ZB GaAs, substitutional palladium impurity at the gallium site (PdGa), charge 0, spin 3/2, about Td symmetry, nucleus: Ga with 4 As at 2.45 Å, 6.94 Å from the atom with the most spin, mean of 12 alike by HSE06 (remark: the ground state is unsure; the isotropic part lacks core polarization) -> isotropic hf interaction constant a of ⁶⁹Ga -2.67 MHz, axial hyperfine coupling constant b of ⁶⁹Ga (with A∥ = a + 2b) -0.07 MHz
Ru on Si sites of the (113) twin boundary in the C54 polymorph of TiSi2, 1.4 solute atoms per nm², with a the shortest axis and c the longest by LAK + Landauer transport (remark: the same calculation in r2SCAN missed its lab check on pure metals' clean boundaries; the solute changed the boundary's structure; may not be converged) -> additional specific resistance due to the solute 0.25 fΩ m², areal resistance 1.91 fΩ m², mean probability of electron backscattering at the interface 53.5 %, areal Landauer conductance 0.2808 ×10¹⁵ S/m²
N_O near the SiO2/Al0.25Ga0.75N polar-face interfaces, 1.3 Å into the amorphous SiO2 from interface 1, the metal face, (0001), of Al0.25Ga0.75N against SiO2, at a site bonded to 1 Ga + 2 Si, Fermi level at the VBM of Al0.25Ga0.75N, against N2 molecules and O2 molecules by r2SCAN (remark: one site in one model; not checked against measurements) -> defect formation energy in charge state +1 4.70 eV, defect formation energy in charge state 0 4.19 eV, defect formation energy in charge state -1 5.36 eV
near-interfacial V_O defect containing 2 added H atoms, m-HfO2(001) on a-SiO2, 2.0 Å into the amorphous SiO2 from interface 1 by r2SCAN (remark: one site in one model; the same calculation in HSE06 missed its lab check) -> CTL (+2/0) relative to the m-HfO2 VBM 3.23 eV
amorphous In-Ga-Zn-O (In:Ga:Zn = 4:1:1), O atom (bonded to 3 In and 1 Zn; 3.10 Å from the defect) at an O vacancy (charge 0; the missing O was bonded to 4 In; nearest metals In at 1.8 Å, In at 2.1 Å, In at 2.2 Å, In at 2.8 Å and In at 3.5 Å) by LAK on r²SCAN geometries (remark: such values missed their lab check; a learned potential made the glass; includes a lasting rearrangement of the glass) -> ¹⁷O C_Q -2.68 MHz
unpassivated Rh(111) surface, reaction ZnEt* → Zn* + Et* (further dissociation; following ZnEt2 → ZnEt* + Et*; the grafted Zn is bonded to three Rh of the surface), 0.99 nm² cell by rev-vdW-DF2//r²SCAN+rVV10 (remark: not checked against measurements; its electronic state is in doubt; r2SCAN+rVV10's magnetism here may be an artefact) -> activation energy 0.37 eV, reverse activation barrier Ea(rev) 0.25 eV
bare TiN(100) surface, C atom (in CH3; bonded to 3 H, and to Ti of the surface; one of 2 alike) of the adsorbed product of the step AlMe2* → AlMe* + Me* (earlier: AlMe3 monomer dissociates at its bond to Me), coverage 0.86 per nm² by r²SCAN ΔSCF on r²SCAN+rVV10 geometries (remark: its lab check passed, but had no case like this; the program warned about the relaxation's electronic state; the product may have lower forms) -> binding energy of the C 1s photoemission line (zero at the Fermi level, calibrated using one measured line) 282.87 eV
Pd (Fm-3m), Br_i diffusion, under 1 bar of Br2, as if the solution stayed dilute and no compound formed by PBEsol + harmonic transition-state theory on rescaled r²SCAN geometries and vibrations (remark: not checked against measurements; run without spin, though r2SCAN would give the crystal moments; the small cell strains the interstitial, raising its energy; the small cell strains the saddle, raising its energy; the barrier differs much at the rougher settings that chose the path) -> log₁₀[Φ/(atoms m⁻¹ s⁻¹)] at 100 °C -47.1, log₁₀[Φ/(atoms m⁻¹ s⁻¹)] at 400 °C -18.1, log₁₀[Φ/(atoms m⁻¹ s⁻¹)] at 800 °C -4.6
Si(111)–OH at 100% coverage of the Si atop sites, band of the Si-O stretch of OH bonded to Si (mixed with the motion of the slab's own bonds; the lower in wavenumber of 2 such; 7 modes per cell) at the reacting site before the step O-H* + HfCl4 → O-HfCl3* + HCl, 1.2 nm² cell by rev-vdW-DF2 (remark: an idealized termination) -> intensity-weighted centroid of the harmonic frequencies 768 1/cm
the reactant complex of the gas-phase silylation ScCp2Cl + Si2H6 → Sc(SiH3)Cp2 + SiH3Cl, singlet by ωB97X-D3(BJ) -> d(Sc–Cl) for the bond broken by the reaction 2.41 Å, Mayer bond order of the reaction's scissile Sc–Cl bond 0.87, length of the Si-Si bond cleaved in the reaction 2.33 Å, Mayer bond order of the Si-Si bond cleaved in the reaction 0.93, Sc-Si internuclear distance for the bond formed in going from reactants to products 3.32 Å, Sc-Si Mayer bond order (bond formed by the reaction) 0.15
Co_Ni substitutional defect at the Σ9 (221)[1-10] symmetric tilt GB in NiAl (CsCl type), one solute atom per 0.74 nm² by r2SCAN (remark: not checked against measurements; the cut leaves faces that lie above the crystal's plain ones) -> change in ideal work of separation per segregant atom, Rice-Wang thermodynamic model, segregant remaining at its as-fractured site (negative if embrittling) 0.00 eV, segregation-induced change in ideal work of fracture per unit area, solute staying at its as-cleaved site 0.00 J m⁻², E_seg^FS (substitutional in bulk NiAl → as-cleaved surface site, negative = bound) 0.18 eV
amorphous In-Ga-Zn-O (In:Ga:Zn = 5:1:6), In atom (bonded to 6 O; to 5 O without the defect; 3.56 Å from the defect) at an O vacancy with one H 2.5 Å away (charge -1; as H on metal; the missing O was bonded to 3 In; the metals nearest to the vacant site are In at 1.9 Å, In at 2.2 Å, In at 2.4 Å, In at 2.5 Å and Ga at 3.6 Å) by HSE06 on r²SCAN geometries (remark: such values missed their lab check, which had only other elements; a learned potential made the glass; it may ionize in a larger cell; metals trap two of the electrons, and in HSE06 such forms are almost never as stable as charge +1; includes a lasting rearrangement of the glass) -> nuclear quadrupole interaction constant C_Q(¹¹⁵In) -132 MHz
(100)-(2×1) Si0.5Ge0.5 with one Cl on each dimer atom, etch step Cl(g) → Cl (on its neighbour Si), with none of the surface's bonds parted (the first reaction of Cl• near the Si-Si back bond of (*GeCl)(*Si)2SiCl), near the site: one Si atom starts bonded to Si at 2.35, Ge at 2.38, Ge at 2.40, Ge at 2.40 Å, 1.22 nm² cell by r²SCAN+rVV10 (remark: its electronic state is in doubt; one random arrangement of the alloy) -> length of the newly formed Si-Cl bond in the product 2.15 Å
SiH4* → SiH3* + H* step on Si-terminated t-WSi2(112) at a N(CH3)2 precoverage of 4.0 nm⁻², 1.24 nm² cell by harmonic transition-state theory on optB88-vdW//rev-vdW-DF2 (remark: the same calculation in rev-vdW-DF2 missed its lab check on clean surfaces' barriers) -> log10(k1/s⁻¹), forward step, T = 200 °C 2.4, log10(k1/s⁻¹), forward step, T = 300 °C 3.9, log10(k1/s⁻¹), forward step, T = 400 °C 4.9, log10(k_rev/s⁻¹) at 300 °C, per site at unit coverages 0.3, log10 γ (reaction probability per gas-phase collision with the surface, no blocking by the layer, 300 °C) -7.3
β-Si3N4(0001) with 6.0 OH and 6.0 NH per nm², reaction O-H* + AlMe3 → O-AlMe2* + CH4 (first ligand exchange), 1.50 nm² cell by transition-state theory on rev-vdW-DF2//r²SCAN+rVV10 (remark: r2SCAN+rVV10 missed its lab check on barriers) -> log10 of the gas-surface reaction rate per available site (s⁻¹) at a reactant partial pressure of 1 Torr and 200 °C 4.8, log10 of the gas-surface reaction rate per available site (s⁻¹) at a reactant partial pressure of 1 Torr and 300 °C 3.9, log10 of the gas-surface reaction rate per available site (s⁻¹) at a reactant partial pressure of 1 Torr and 400 °C 3.4, lg(k/s⁻¹) for passage over the barrier from the adsorbed state at 100 °C 5.8, lg(k/s⁻¹) for passage over the barrier from the adsorbed state at 200 °C 7.3, lg(k/s⁻¹) for passage over the barrier from the adsorbed state at 300 °C 8.3
amorphous In-Ga-Zn-O (In:Ga:Zn = 2:1:3), In atom (bonded to 5 O; 3.55 Å from the defect) at an O vacancy holding one H (charge -1; as H on metal; the missing O was bonded to 1 In and 3 Zn; nearest metals Zn at 2.0 Å, Zn at 2.2 Å, In at 2.2 Å, Zn at 2.4 Å and Zn at 3.2 Å) by r2SCAN (remark: not checked against measurements; a learned potential made the glass; it may ionize in a larger cell; metals trap two of the electrons, and in HSE06 such forms are almost never as stable as charge +1; without the cell's charged background, about 0.2 eV higher per unit of positive charge; with the core hole its sign may differ) -> initial-state In 1s core-level shift (CLS) from the mean In binding energy in the defect-free film 0.38 eV, In 1s binding energy shift in the initial-state approximation, relative to the same atom without the defect 0.16 eV